Simulation summary

La on Hf's site next to Ta on Hf's site in monoclinic HfO2 (space group P21/c) (charge -1, spin 1/2, about C1 symmetry, nucleus: Ta with 7 O at 1.98 to 2.25 Å, part of the defect and with the most spin) was studied in PBEsol on HSE06 geometries (remark: transition-metal guests' couplings missed their lab check; the orbital term is left out, and may be large; the isotropic part lacks core polarization), where its anisotropic hf constant b(¹⁸¹Ta) (defined by A∥ = a + 2b) equals -61.2 MHz.
Within r2SCAN on HSE06 geometries, C on O's site next to Ta on Zr's site in monoclinic ZrO2 (space group P21/c) (charge 0, spin 1/2, on the O site with 4 Zr at a mean 2.21 Å, about C1 symmetry, nucleus: Ta with 6 O at 1.95 to 2.28 Å and 1 C at 2.04 Å, part of the defect, 2.04 Å from the atom with the most spin) (remark: transition-metal guests' couplings missed their lab check; this charge is never the stable one; the isotropic part lacks core polarization; in a test radical the isotropic part was over 25% off the all-electron value) is found to have an anisotropic hf constant b(¹⁸¹Ta) (defined by A∥ = a + 2b) of 3.03 MHz.